Computed values

gaseous CH4, name: methane by binary-encounter-Bethe (BEB) theory on G0W0 levels//ωB97X-D3(BJ) (remark: not checked against measurements) => k_ion (Maxwellian electrons, kBT = 2 eV) 2.3e-17 m³/s, k_ion (Maxwellian electrons, kBT = 3 eV) 3.3e-16 m³/s, k_ion (Maxwellian electrons, kBT = 5 eV) 3.2e-15 m³/s, k_ion (Maxwellian electrons, kBT = 10 eV) 2.1e-14 m³/s